Formula	Space group	Case	Functional	Remark	Result
SiMoN2	P3m1	tin dopant on a silicon site (SnSi), 11.1% Sn-doped	PBE	-	N(E) within ~0.4 eV of EF 0.149 states/eV per atom
1T-TiSe2	-	nanosheet, number of layers: 1	LDA	-	cleaving energy 0.30 J m⁻²
Ga2In3Te3Se2	C2/m	bromine dopant on a selenium site (BrSe), 25% Br-doped	PBE	-	N(E) within ~0.4 eV of EF 0.439 states/eV per atom
MnTaSi	P31m	arsenic dopant on a silicon site (AsSi) (next to 6 Mn and 3 Ta), on 1 of 9 sublattice sites	PBEsol	-	N(E) within ~0.4 eV of EF 0.713 states/eV per atom; spin polarization ratio near the Fermi energy 9.79 %; M_tot per cell 4.773 μB; largest on-site spin moment 0.668 μB
GaInNAs(11-20)	R3m	thickness t = 5.7 Å	WC	-	E_vac − E_CBM 4.72 eV
HfTiO4	I-4m2	(100) surface, 7.8 Å film	PBE	-	E_vac − E_CBM 3.73 eV
HgPbSe2	R3m	-	r²SCAN+D3(BJ)	-	volume 32.7 Å3/atom
Al5ScN6(010)	C2/m	thickness t = 13.2 Å	SevenNet-0+D3(BJ) (machine-learned potential)	-	surface energy γ 4.03 J m⁻²
Ni7Fe3Mn2	Fmmm	silver dopant on a nickel site (AgNi) (next to 4 Fe, 4 Mn and 4 Ni), 14.3% Ag-doped	r²SCAN	-	N(E) within ~0.4 eV of EF 0.644 states/eV per atom; spin polarization ratio near the Fermi energy -56.55 %; M_tot per cell 21.15 μB; largest on-site spin moment 3.680 μB
Ga5AsSb4	Cm	-	PET-OMat-S (machine-learned potential)	-	lowest optical phonon frequency at Γ (imaginary shown as negative) 49.67 cm^-1
Zr2HfN3	P-6m2	tungsten dopant on a hafnium site (WHf), 25% W-doped	PBEsol	-	N(E) within ~0.4 eV of EF 0.301 states/eV per atom
Ti3Sr2BaO9	P-3m1	-	MACE-MPA-0 (machine-learned potential)	-	formation energy from the elements -3.27 eV/atom
Si2GeC	P-4m2	-	MS2	doubtful: the cell and its end members may not have kept one structure	mixing energy relative to SiC and SiGe in the F-43m structure 459.4 meV atom⁻¹
Heusler SnCo2Ti	-	-	PBE	-	theoretical energy band gap 0.00 eV
SbAs(11-20)	R3m	thickness t = 8.1 Å	CHGNet 0.3.0 (machine-learned potential)	-	surface energy γ 0.08 J m⁻²
MgO	-	(001) surface slab, around 8 Å in thickness	PBE+D3(BJ)	-	E_vac − E_VBM 5.29 eV